rhombohedral S by HSE06+D3 => calculated band gap 3.43 eV [measured: S (Fddd): band gap = 2.5 eV]